Calculated properties

| Compound | System | Theory | Widest C–Ge–H angle [°] |
|---|---|---|---|
| gaseous GeHMe3⁺ | doublet, cation of: trimethylgermane | ωB97X-D3(BJ) | 118 |